[DD-PBE0 on HSE06 geometries] bixbyite In2O3 (No. 206), pair made of an In monovacancy and a F-on-O substitution, charge -1, spin 1/2, on the In site with 6 O at a mean 2.19 Å, about C1 symmetry, nucleus: In with 6 O at 2.08 to 2.22 Å, 2.17 Å from the atom with the most spin (remark: this charge is never the stable one; the isotropic part lacks core polarization): isotropic ¹¹⁵In hyperfine coupling a = -104 MHz, axial ¹¹⁵In hyperfine coupling b (A∥ = a + 2b) = -2.99 MHz
[PBEsol on HSE06 geometries] ZnO, pair made of a Zn monovacancy and an In-on-Zn substitution, charge +1, spin 1, about Cs symmetry, nucleus: In with 4 O at 1.99 to 2.14 Å, part of the defect, 4.57 Å from the atom with the most spin (remark: the isotropic part lacks core polarization): isotropic ¹¹⁵In hyperfine coupling a = -9.81 MHz, axial ¹¹⁵In hyperfine coupling b (A∥ = a + 2b) = 0.39 MHz
[PBEsol on HSE06 geometries] InP, P monovacancy, charge +2, spin 1/2, about C3v symmetry, nucleus: In with 3 P at 2.51 Å, 4.64 Å from the atom with the most spin (remark: this charge is never the stable one; the isotropic part lacks core polarization): isotropic ¹¹⁵In hyperfine coupling a = 44.1 MHz, axial ¹¹⁵In hyperfine coupling b (A∥ = a + 2b) = 33.1 MHz
[PBEsol on HSE06 geometries] InGaZnO4 (No. 10), pair made of an In monovacancy and a W-on-In substitution, Ga and Zn ordered in rows, charge +2, spin 1, on the In site with 6 O at a mean 2.19 Å and the In site with 6 O at a mean 2.19 Å, about C2 symmetry, nucleus: In with 6 O at 2.13 to 2.21 Å, 2.19 Å from the atom with the most spin (remark: the isotropic part lacks core polarization): isotropic ¹¹⁵In hyperfine coupling a = -95.6 MHz, axial ¹¹⁵In hyperfine coupling b (A∥ = a + 2b) = 0.79 MHz
[HSE06] diamond cubic Si (Fd-3m), B on Si's site next to In on Si's site, charge -1, spin 1/2, about C3v symmetry, nucleus: In with 1 B at 2.46 Å and 3 Si at 2.56 Å, part of the defect, 2.46 Å from the atom with the most spin (remark: the isotropic part lacks core polarization): isotropic ¹¹⁵In hyperfine coupling a = -18.3 MHz, axial ¹¹⁵In hyperfine coupling b (A∥ = a + 2b) = 86.6 MHz